compound & symmetry & functional & remark & result \\
\hline
Mo$_{4}$GaC$_{3}$ & P6$_{3}$/mmc & r²SCAN & - & formation energy per atom 0.00 eV per atom \\
Ru$_{4}$SeS$_{7}$ & Pm & r²SCAN & - & formation energy per atom -0.64 eV per atom \\
SrPb$_{2}$V$_{2}$O$_{8}$(01$\bar{1}$5) slab & R$\bar{3}$m & r²SCAN & perhaps lowered by a distortion & specific surface energy 0.42 J m⁻² \\
Tl2Mg2S3 & R-3m & r²SCAN & - & modulus of elasticity in shear 14 GPa; Young's modulus 34 GPa \\